compound; symmetry; case; functional; defect formation energy [eV]
GeSi3C; Cm; V_C⁰ center (next to 1 Ge and 3 Si), supercell size: 40 atoms, reference: pure elements; PBEsol; -1.68